Computed values

BaBiBO4 (C2/m, no. 12), (110) surface plane, 9.5 Å film
functional: r2SCAN+D3(BJ)-ATM
surface energy per unit area: 0.85 J/m^2

Yb3Co (Pnma, no. 62), (100) surface plane, 14.3 Å film
functional: PET-OMat-S (machine-learned potential)
surface energy per unit area: 1.18 J/m^2

Ba2Sr7 (P-3m1, no. 164), (0001) surface plane, 12.3 Å film
functional: HISS
remark: doubtful: it includes the strain energy of another functional's geometry
surface energy per unit area: 0.39 J/m^2

Sr2CdAs2 (Cmc21, no. 36), (100) surface plane, 6.6 Å film
functional: GGA-PBEsol
surface energy per unit area: 0.95 J/m^2

ScInN2 (P3m1), (11-20) surface, 7.1 Å film
functional: MACE-MPA-0 (machine-learned potential)
surface energy per unit area: 1.32 J/m^2

PdCrO4 (I41md), (110) surface, 8.9 Å film
functional: GGA-PBEsol
surface energy per unit area: 0.56 J/m^2

Ca3Pt4Ga2 (C2/m, no. 12), (010) surface plane, 6.4 Å film
functional: HSE06 hybrid DFT
remark: doubtful: it includes the strain energy of another functional's geometry
surface energy per unit area: 1.10 J/m^2

NaCd4P3 (R-3m, no. 166), (11-20) surface plane, 8.6 Å film
functional: r2SCAN+D3(BJ)+SOC
remark: doubtful: it includes the strain energy of another functional's geometry
surface energy per unit area: 0.77 J/m^2

Lu2Si2O7 (P21/c, no. 14), (010) surface plane, 10.6 Å film
functional: r2SCAN+rVV10
surface energy per unit area: 1.40 J/m^2

MgSc4AgZn2 (R-3m, no. 166), (11-20) surface plane, 4.8 Å film
functional: r2SCAN meta-GGA
surface energy per unit area: 1.30 J/m^2

RhCuSe4 (P2/m), (100) surface, 4.8 Å film
functional: r2SCAN meta-GGA
surface energy per unit area: 0.51 J/m^2

Cs2RbI3 (Immm, no. 71), (100) surface plane, 8.0 Å film
functional: r2SCAN meta-GGA
surface energy per unit area: 0.17 J/m^2

Y2PtAl (P4/mmm, no. 123), (110) surface plane, 12.5 Å film
functional: r2SCAN+D3(BJ)+SOC
surface energy per unit area: 1.45 J/m^2

Au8Al (C2/m), (100) surface, 13.2 Å film
functional: EAM (force field)
surface energy per unit area: 1.16 J/m^2

K2HOBr (P21/m, no. 11), (010) surface plane, 4.2 Å film
functional: MACE-MPA-0 (machine-learned potential)
surface energy per unit area: 0.26 J/m^2

Ag7Cu3 (P4/mmm, no. 123), (101) surface plane, 8.5 Å film
functional: r2SCAN+SOC
remark: doubtful: it includes the strain energy of another functional's geometry
surface energy per unit area: 1.26 J/m^2

IrSnSe (P21/c, no. 14), (010) surface plane, 9.5 Å film
functional: optB86b-vdW
remark: doubtful: it includes the strain energy of another functional's geometry
surface energy per unit area: 1.35 J/m^2

In4GaAs2Sb3 (Imm2, no. 44), (100) surface plane, 8.9 Å film
functional: r2SCAN+D3(BJ)
remark: doubtful: it includes the strain energy of another functional's geometry
surface energy per unit area: 0.55 J/m^2

Ir3RhIn4 (I4/mmm), (100) surface, 4.6 Å film
functional: r2SCAN meta-GGA
surface energy per unit area: 1.37 J/m^2

ZrPd3 (I4/mmm, no. 139), (100) surface plane, 7.9 Å film
functional: r2SCAN meta-GGA
surface energy per unit area: 1.99 J/m^2

InGaPSb (P3m1, no. 156), (11-20) surface plane, 8.4 Å film
functional: r2SCAN meta-GGA
surface energy per unit area: 0.23 J/m^2

MgCd2Zn2Se5 (R3m, no. 160), (11-20) surface plane, 4.1 Å film
functional: BLYP
remark: doubtful: it includes the strain energy of another functional's geometry
surface energy per unit area: 0.20 J/m^2

SrSeO4 (I41/a, no. 88), (001) surface plane, 12.1 Å film
functional: DFT-LDA
remark: doubtful: it includes the strain energy of another functional's geometry
surface energy per unit area: 0.68 J/m^2

YNi2In (P63/mmc, no. 194), (10-10) surface plane, 7.5 Å film
functional: DFT-LDA
remark: doubtful: it includes the strain energy of another functional's geometry
surface energy per unit area: 1.81 J/m^2